compound	space group	system	theory	remark	result	experiment
(11-20) CuPt-ordered InGaSb₂ surface	-	thickness t = 8.9 Å	r2SCAN	-	ionization potential 4.80 eV	-
WVS4	Pmmn	sheet, 1 layer	rev-vdW-DF2	-	density of states at the Fermi level 0.475 states/eV per atom	-
WMoO₆	P4mm	-	r2SCAN	-	lattice constant a 5.296 Å; lattice constant c 4.013 Å	-
(11-20) HgSnNP surface	P3m1	thickness t = 3.9 Å	PBE	-	calculated smallest direct gap 1.250 eV	-
4H-CdI₂	P6₃mc	two-dimensional crystal, N = 2 layers	r2SCAN+D4	-	ionization potential 6.62 eV	-
ZnSiN2	P3m1	(11-20) surface, 4.6 Å film	HSE06@PBE	-	electron affinity 4.12 eV	-
B1 ZnO	-	-	HSEsol	-	calculated smallest direct gap 3.866 eV	ZnO (P63mc): band gap = 3.3 eV (298 K)
HfGeSi₄N₈	Pm	-	optB86b-vdW	-	calculated band gap 2.91 eV	-
(11-20) Zn₂STe surface	R3m	thickness t = 8.1 Å	HSE06@PBE	-	ionization potential 6.00 eV	-
(001) Cs₃HF₂ surface	Immm	thickness t = 12.8 Å	LDA	-	surface energy 0.43 J/m2	-
SnSi₂Ge₃	I-4m2	-	PBE	doubtful: the gap is so narrow that the bands may be inverted	hole mass (harmonic mean over directions) 0.077 m_e	-
MgCdSSe	Pmm2	neutral S-on-Se antisite, 32-atom cell, chemical potentials of the pure elements	PBE	doubtful: it includes the strain energy of another functional's geometry	formation energy -0.39 eV	-